First-principles data

| compound | theory | remark | result |
|---|---|---|---|
| single Mo adatom on Ru(0001) with both in-plane lattice constants reduced by 1.5% | RPBE | not checked against measurements | hopping diffusion barrier in the easiest direction 0.545 eV |
| single Mo adatom on the Cu_0.75Mg_0.25 top layer of Cu(111) | PBEsol | not checked against measurements; the added element's arrangement is assumed | hopping diffusion barrier in the easiest direction 0.736 eV; barrier for exchange with a surface atom 0.930 eV |
| single Ru adatom on the W_0.75Pb_0.25 top layer of W(110) | RPBE | not checked against measurements; the adatom is metastable, as it's lower once it enters or rearranges the surface; the added element's arrangement is assumed | hopping diffusion barrier in the easiest direction 1.412 eV; barrier for exchange with a surface atom 1.106 eV |